{"formula": "diffusion of the pair of substitutional Cl and a vacancy on Si sites along the (131) twin boundary in C54 TiSi2", "case": "a < b < c", "xc": "PBEsol", "remark": "not checked against measurements", "migration barrier (along [10-1]) [eV]": 1.88, "migration barrier (in the plane, perpendicular to [10-1]) [eV]": 2.31, "migration barrier in the easiest direction minus the bulk's [eV]": 0.69, "migration barrier in the easiest direction minus the bulk's, plus the segregation energy [eV]": -0.70}